Within r2SCAN, interstitial B (Bᵢ) in Hf₃N (R-3c) is found to have a binding energy of one added B atom of 0.58 eV, a volume that one added B atom takes up of 6.1 Å³ and a change of the cell's net moment with one B atom added of 0.00 μB.

A B interstitial (Bᵢ) in m-Ni₄B₃ was studied in r2SCAN, where its binding energy of one added B atom equals -0.87 eV, its volume that one added B atom takes up equals 6.8 Å³ and its change of the cell's net moment with one B atom added equals 0.00 μB.

Interstitial B (Bᵢ) in NbTi₃C (C2/m) was studied in r2SCAN, where its binding energy of one added B atom equals 0.51 eV, its volume that one added B atom takes up equals 9.4 Å³ and its change of the cell's net moment with one B atom added equals 0.00 μB.

Within r2SCAN, interstitial B in Ta3Al2N (P4132) (remark: with one N atom pushed out of its site) is found to have a binding energy of one added B atom of -1.93 eV and a volume that one added B atom takes up of 11.0 Å³.

Interstitial B (Bᵢ) in Cu3Ti-type SnCu₃ was studied in r2SCAN, where its binding energy of one added B atom equals -2.07 eV, its volume that one added B atom takes up equals 14.1 Å³ and its change of the cell's net moment with one B atom added equals 0.00 μB.

Within r2SCAN, interstitial B in rock-salt InP (Fm-3m) (remark: sensitive to the k-mesh) is found to have a binding energy of one added B atom of -0.51 eV.

Interstitial B (Bᵢ) in ζ-Ti₄N₃ was studied in r2SCAN, where its binding energy of one added B atom equals 0.52 eV, its volume that one added B atom takes up equals 5.5 Å³ and its change of the cell's net moment with one B atom added equals 0.00 μB.

Within r2SCAN, interstitial B in Hf2AuN (P63/mmc) is found to have a binding energy of one added B atom of 0.42 eV, a volume that one added B atom takes up of 1.3 Å³ and a change of the cell's net moment with one B atom added of 0.00 μB.